Calculated properties

formula; case; theory; remark; adsorption energy, defined as E(adsorbate/surface) − E(surface) − E(free adsorbate) [eV]
XeF2 on fluorinated anatase TiO2(101) (5.2 terminal and 5.2 bridging F per nm²); coverage 0.86 per nm², intact; HSE06-D3//r2SCAN+rVV10; not checked against measurements; -0.34